compound  symmetry  functional  remark  formation energy [eV atom⁻¹]
ZnNi5  R32  DFT-LDA  doubtful: it includes the strain energy of another functional's geometry  -0.06